First-principles data

LAK with a full core hole on r²SCAN geometries gives an O atom (neighbours Ga at 1.86 Å (which has 4 O), Ga at 2.02 Å (5 O), In at 2.24 Å (6 O), In at 2.37 Å (5 O); 3.37 Å from the defect) at an O vacancy (charge 0; the missing O was bonded to 2 Ga and 1 Zn; nearest metals Zn at 1.5 Å, Ga at 1.5 Å, Ga at 2.6 Å, In at 3.3 Å and In at 3.8 Å) in low-density a-InGaZnO4 model with ρ = 5.24 g·cm⁻³ (spectral broadening 1 eV, measured ZnO peak used as the energy calibration standard) (remark: not checked against measurements; a learned potential made the glass; includes a lasting rearrangement of the glass) a σ_peak (O K-edge absorption, 1st of 3 peaks) of 0.97 Mb, a X-ray absorption cross-section σ at the 2nd of 3 O K-edge peaks of 0.73 Mb and an absolute height of the 3rd of 3 oxygen K-edge absorption peaks of 0.78 Mb.